DFT results

[r²SCAN] Mg2GaSbN4 in Pmn21: unit cell dimension a = 6.550 Å, unit cell dimension b = 5.872 Å, cell parameter along the c axis = 5.340 Å